Calculated properties

Calculations on Ca$_2$PtO$_4$ (Cmmm, No. 65) with DD-PBE0 yield a computed band gap of 3.68 eV.

With hybrid DFT (HSE06), we obtain for AgSc$_4$AlSe$_8$ (P$\bar{4}$2m, No. 111) a computed band gap of 2.61 eV.

With DFT (r2SCAN), we obtain for Zr$_4$V$_5$ (I4/mmm, No. 139) (no spin) a computed band gap of 0.00 eV.

With HSE06+D3, we obtain for MoF$_6$ (Im$\bar{3}$m, No. 229) (at 6 GPa) a computed band gap of 6.16 eV.

Calculations on C$_{14}$H$_{10}$N$_4$O$_4$ (P$\bar{1}$, No. 2) with HSE06+D3 yield a computed band gap of 4.28 eV.

With hybrid DFT (HSE06), we obtain for RhSn$_4$ (P3$_1$21, No. 152) (-1% biaxial strain in the (11-20) plane) a computed band gap of 0.00 eV.

Calculations on a freestanding sheet of BiGeSbTe4 (+1.2% in-plane biaxial strain) with HSEsol yield a computed band gap of 0.44 eV.

With CAM-B3LYP, we obtain for Rb3KZn2Pb2 (Pm, #6) (-0.75% (001) biaxial strain) a computed band gap of 2.50 eV.